disordered RuO2 layer on Ru(0001), with 3.8 OH per nm² (a model of ruthenium's native oxide), carrying the product of O-H* + Ru(tmm)(CO)3 → O-Ru(CO)3(tmm·H)*, reaction Ru(CO)3(tmm·H)* + H2 → RuH(CO)3(tmm·H)* + H* (with that H on an atom that held the fragment), supercell area 1.57 nm², p_gas = 10 Pa
functional: transition-state theory on rev-vdW-DF2//r²SCAN+rVV10
remark: not checked against measurements; its electronic state is in doubt; one patch of a glass that a learned potential made; the product can fall back, so it assumes a further step that takes 1 s; the reference surface relaxed to a lower form; with estimated vibrations
log10 of the site-normalised net rate (s⁻¹) at 150 °C, parallel reactions not considered: -17.8
log10 of the site-normalised net rate (s⁻¹) at 250 °C, parallel reactions not considered: -16.5
log10 of the site-normalised net rate (s⁻¹) at 350 °C, parallel reactions not considered: -15.6
log10 of the site-normalised net rate (s⁻¹) at 450 °C, parallel reactions not considered: -15.0

bare Ru(0001), reaction HfI4 → HfI3* + I* at a full inhibitor layer of acetic acid (bound by AcOH → C2H3O2* + ½ H2; 7.6 per nm²), less one molecule per cell,, 1.57 nm² cell, gas at 10 Pa
functional: transition-state theory on r²SCAN+rVV10
remark: not checked against measurements; from a constrained structure, not a true saddle; the top may be a constrained point on the way into the layer; with estimated vibrations
log10 of the site-normalised net rate (s⁻¹) at 250 °C, parallel reactions not considered: -1.8
log10 of the site-normalised net rate (s⁻¹) at 350 °C, parallel reactions not considered: -1.7

bare Cu(111), reaction [C4H9S]* + Ru(C6H6)(chd) → [C4H9S]Ru(C6H6)* + chd (Ru(C6H6)(chd) = (benzene)(1,3-cyclohexadiene)ruthenium) at a full inhibitor layer of butanethiol (bound by BuSH → C4H9S* + ½ H2; 6.1 per nm²), 1.48 nm² cell, gas at 10 Pa
functional: transition-state theory on optB88-vdW//r²SCAN+rVV10
remark: not checked against measurements; from a constrained structure, not a true saddle; the final products' energy is unknown; with estimated vibrations
log10 of the site-normalised net rate (s⁻¹) at 150 °C, parallel reactions not considered: -88.6
log10 of the site-normalised net rate (s⁻¹) at 250 °C, parallel reactions not considered: -71.8
log10 of the site-normalised net rate (s⁻¹) at 350 °C, parallel reactions not considered: -60.4

hydroxylated monoclinic ZrO2(-111), with 4.5 bridging OH per nm², reaction O-H* + Ru(C6H6)(chd) → O-Ru(C6H6)(chd·H)* (Ru(C6H6)(chd) = (benzene)(1,3-cyclohexadiene)ruthenium), 1.33 nm² cell, gas at 10 Pa
functional: transition-state theory on rev-vdW-DF2//r²SCAN+rVV10
remark: this method missed its lab check on sticking probabilities; a lower path may exist; the product can fall back, so it assumes a further step that takes 1 s; the saddle may be that of another motion; with estimated vibrations
log10 of the site-normalised net rate (s⁻¹) at 150 °C, parallel reactions not considered: -17.9
log10 of the site-normalised net rate (s⁻¹) at 250 °C, parallel reactions not considered: -17.4
log10 of the site-normalised net rate (s⁻¹) at 350 °C, parallel reactions not considered: -17.0
log10 of the site-normalised net rate (s⁻¹) at 450 °C, parallel reactions not considered: -16.8

pristine W(110), reaction [C3H2N2]H* + HfCl4 → [C3H2N2]HfCl3* + HCl at a full inhibitor layer of imidazole (bound by imidazole → C3H3N2* + ½ H2; 6.1 per nm²), supercell area 1.48 nm², p_gas = 10 Pa
functional: transition-state theory on r²SCAN+rVV10
remark: not checked against measurements; with estimated vibrations
log10 of the site-normalised net rate (s⁻¹) at 150 °C, parallel reactions not considered: -11.7
log10 of the site-normalised net rate (s⁻¹) at 250 °C, parallel reactions not considered: -9.7
log10 of the site-normalised net rate (s⁻¹) at 350 °C, parallel reactions not considered: -8.3

a-SiO2 (4.1 OH/nm²), reaction O-[C3H9Si]* + Co(iPr-amd)2 → O-Co(iPr-amd)* + [C3H9Si]iPr-amd (Co(iPr-amd)2 = bis(N,N'-diisopropylacetamidinato)cobalt) at a full inhibitor layer of (dimethylamino)trimethylsilane (bound by SiMe3(NMe2) + H* → SiC3H9* + C2H7N; 2.8 per nm²), supercell area 1.45 nm², p_gas = 10 Pa
functional: transition-state theory on optB88-vdW//r²SCAN+rVV10
remark: not checked against measurements; a higher saddle may lie on the way; from a constrained structure, not a true saddle; its electronic state is in doubt; one patch of a glass that a learned potential made; the slab has a lower form; with estimated vibrations
log10 of the site-normalised net rate (s⁻¹) at 150 °C, parallel reactions not considered: -30.5
log10 of the site-normalised net rate (s⁻¹) at 250 °C, parallel reactions not considered: -26.2
log10 of the site-normalised net rate (s⁻¹) at 350 °C, parallel reactions not considered: -23.2

(0001) surface of wurtzite CoO bearing 5.7 bridging OH groups per square nanometre, representing cobalt native oxide, reaction O-H* + HfCp2Me2 → O-Hf(C5H5)Me2* + CpH (HfCp2Me2 = bis(cyclopentadienyl)dimethylhafnium), supercell area 1.40 nm², p_gas = 10 Pa
functional: transition-state theory on optB88-vdW//r²SCAN+rVV10
remark: r2SCAN+rVV10 missed its lab check on sticking probabilities; a lower path may exist; this method nearly closes the oxide's gap; with estimated vibrations
log10 of the site-normalised net rate (s⁻¹) at 150 °C, parallel reactions not considered: -2.4
log10 of the site-normalised net rate (s⁻¹) at 250 °C, parallel reactions not considered: -2.2
log10 of the site-normalised net rate (s⁻¹) at 350 °C, parallel reactions not considered: -2.0
log10 of the site-normalised net rate (s⁻¹) at 450 °C, parallel reactions not considered: -1.9

amorphous Si3N4 with 4.3×10¹⁴ cm⁻² NH2 and 4.3×10¹⁴ cm⁻² NH, reaction C11H19O2* + H2O → Hthd + OH* at a full inhibitor layer of 2,2,6,6-tetramethyl-3,5-heptanedione (enol) (bound by Hthd + NH2* → C11H19O2* + NH3; 1.7 per nm²), supercell area 1.16 nm², p_gas = 10 Pa
functional: transition-state theory on rev-vdW-DF2//r²SCAN+rVV10
remark: r2SCAN+rVV10 missed its lab check on layers' densities and losses; crowded by its periodic images; its edge-sharing tetrahedra may be unusually reactive; one patch of a glass that a learned potential made; the slab has a lower form
log10 of the site-normalised net rate (s⁻¹) at 150 °C, parallel reactions not considered: -6.4
log10 of the site-normalised net rate (s⁻¹) at 250 °C, parallel reactions not considered: -5.3
log10 of the site-normalised net rate (s⁻¹) at 350 °C, parallel reactions not considered: -4.6
log10 of the site-normalised net rate (s⁻¹) at 450 °C, parallel reactions not considered: -4.0

Si(100)-(2×1):H with one H per dimer atom, reaction Si-H* + Mo(NtBu)2(NMe2)2 → Si-Mo(NtBu)2(NMe2)* + HNMe2 (Mo(NtBu)2(NMe2)2 = bis(tert-butylimido)bis(dimethylamido)molybdenum), supercell area 2.36 nm², p_gas = 10 Pa
functional: transition-state theory on rev-vdW-DF2//r²SCAN+rVV10
remark: this method missed its lab check on sticking probabilities; a higher saddle may lie on the way
log10 of the site-normalised net rate (s⁻¹) at 150 °C, parallel reactions not considered: -1.7
log10 of the site-normalised net rate (s⁻¹) at 250 °C, parallel reactions not considered: -1.8
log10 of the site-normalised net rate (s⁻¹) at 350 °C, parallel reactions not considered: -1.9
log10 of the site-normalised net rate (s⁻¹) at 450 °C, parallel reactions not considered: -1.9

pristine Mo(110), reaction MoOF4 → MoF4* + O* at a full inhibitor layer of acetic acid (bound by AcOH → C2H3O* + O* + ½ H2; 3.9 per nm²), supercell area 1.54 nm², p_gas = 10 Pa
functional: transition-state theory on rev-vdW-DF2//r²SCAN+rVV10
remark: not checked against measurements; no saddle was found; the product can fall back, so it assumes a further step that takes 1 s; the products lie above the transition state; with estimated vibrations
log10 of the site-normalised net rate (s⁻¹) at 250 °C, parallel reactions not considered: -2.5
log10 of the site-normalised net rate (s⁻¹) at 400 °C, parallel reactions not considered: -4.9
log10 of the site-normalised net rate (s⁻¹) at 550 °C, parallel reactions not considered: -6.4

a-HfO2 (6.7 OH/nm²), reaction O-H* + HfCp(OMe)3 → O-Hf(C5H5)(OMe)2* + MeOH (HfCp(OMe)3 = (cyclopentadienyl)trimethoxohafnium) at a full inhibitor layer of aniline (bound by aniline + OH* → C6H6N* + H2O; 4.2 per nm²), less one molecule per cell,, supercell area 1.19 nm², p_gas = 10 Pa
functional: transition-state theory on ωB97M-V//r²SCAN+rVV10
remark: not checked against measurements; from a constrained structure, not a true saddle; one patch of a glass that a learned potential made; the top may be a constrained point on the way into the layer; with estimated vibrations
log10 of the site-normalised net rate (s⁻¹) at 150 °C, parallel reactions not considered: 2.1
log10 of the site-normalised net rate (s⁻¹) at 250 °C, parallel reactions not considered: 1.2
log10 of the site-normalised net rate (s⁻¹) at 350 °C, parallel reactions not considered: 0.7

a-Al2O3 (7.2 OH/nm²), reaction [C5H7O2]* + Hf(NMe2)4 → NMe2* + [C5H7O2]Hf(NMe2)3* (Hf(NMe2)4 = tetrakis(dimethylamido)hafnium) at a full inhibitor layer of acetylacetone (enol) (bound by Hacac + OH* → C5H7O2* + H2O; 3.6 per nm²), supercell area 1.11 nm², p_gas = 10 Pa
functional: transition-state theory on rev-vdW-DF2//r²SCAN+rVV10
remark: not checked against measurements; from a constrained structure, not a true saddle; one patch of a glass that a learned potential made; the product can fall back, so it assumes a further step that takes 1 s; the slab has a lower form; the top may be a constrained point on the way into the layer; with estimated vibrations
log10 of the site-normalised net rate (s⁻¹) at 150 °C, parallel reactions not considered: -27.5
log10 of the site-normalised net rate (s⁻¹) at 250 °C, parallel reactions not considered: -23.3